Calculated properties

Q: What does RPBE on r2SCAN+rVV10 geometries give for a shorted capacitor of polar (Pca21) ZrO2 (001) between Mo(110) electrodes (8 cation planes thick, bcc Mo strained to fit the film, abrupt single-domain model, polarization counted from cubic fluorite, with 1/2 N added for each outermost cation at its top interface, polarized toward the top interface) (remark: not checked against measurements; includes any change in the interface's reconstruction)?
A: The energy relative to the stoichiometric interface (N2 reference at 0 K, uncorrected) is -1.22 eV per N added.

Q: What does LDA on r2SCAN+rVV10 geometries give for a short-circuited Ru(0001)/wurtzite Al0.67Sc0.33N(0001)/Ru(0001) capacitor (8 cation planes thick, ordered alloy with zigzag chains of the rarer cation, hcp Ru strained to fit the film, abrupt single-domain model, with 1 N added for each outermost cation at its top interface, polarized away from the top interface) (remark: not checked against measurements; includes any change in the interface's reconstruction)?
A: The energy relative to the stoichiometric interface (N2 reference at 0 K, uncorrected) is 0.12 eV per N added.